DFT results

crystal  symmetry  case  theory  remark  result
the reaction MoH2Cp2* → MoH2(Cp)* + (Cp)* on Mo(110) precovered with 1.1 (Cp) per nm²  -  1.75 nm² cell  harmonic transition-state theory on rev-vdW-DF2  this method missed its lab check on clean surfaces' barriers; it may split as it lands; the barrier may be far too high, as the path may not begin at the reactant's lowest pose; may be too fast, as any rise to the separated fragments isn't counted  decadic logarithm of the forward rate coefficient in s⁻¹ at 200 °C 7.6; decadic logarithm of the forward rate coefficient in s⁻¹ at 300 °C 8.6; decadic logarithm of the forward rate coefficient in s⁻¹ at 400 °C 9.3
Ru  P6₃/mmc  under (112̄2)[112̄3̄] shear, all other stress components relaxed  r2SCAN meta-GGA  -  minimum acoustic wave modulus ρv_min² (14% shear strain) 59.2 GPa